amorphous HfO2 with 6.7 OH per nm², Si atom (bonded to 3 H and N) of intact adsorbed SiH3(NEt2), coverage 0.84 per nm² by HSE06 ΔSCF on r2SCAN+rVV10 geometries (remark: not checked against measurements; one small patch, and a learned potential made the glass) => core-level Si 2p3/2 binding-energy shift (relative to Si bonded to 3 H and N in gaseous SiH3(NEt2)) -0.80 eV
α-Al₂O₃, Ga–C complex (Ga_Al–C_O), charge -1, spin 1/2, about C1 symmetry, nucleus: Al with 5 O at 1.87 to 2.08 Å and 1 C at 1.97 Å, 1.97 Å from the atom with the most spin by PBEsol on HSE06 geometries (remark: the isotropic part lacks core polarization) => ²⁷Al isotropic hyperfine coupling constant 80.2 MHz, ²⁷Al anisotropic hyperfine constant b (A∥ = a + 2b) 7.65 MHz
amorphous In-Zn oxide (In:Zn = 5:1), O atom (bonded to 4 In; 3.76 Å from the defect) at an O vacancy (charge +2; the missing O was bonded to 1 In and 2 Zn; nearest metals Zn at 2.0 Å, Zn at 2.1 Å, In at 2.3 Å, Zn at 3.2 Å and In at 3.6 Å) by HSE06 on r2SCAN geometries (remark: such values missed their lab check; a learned potential made the glass) => ¹⁷O QCC (C_Q) -2.21 MHz
elementary step BH₃* ⟶ BH₂* + H* on a Ru(0001) surface precovered with hexafluoroacetylacetonate at 1.3 nm⁻², 1.59 nm² cell, hfac: hexafluoroacetylacetonate by optB88-vdW//rev-vdW-DF2 (remark: the same calculation in rev-vdW-DF2 missed its lab check on clean surfaces' barriers) => activation energy (Ea) relative to the adsorbed reactant state 0.33 eV, reverse reaction barrier with respect to separately adsorbed products 0.19 eV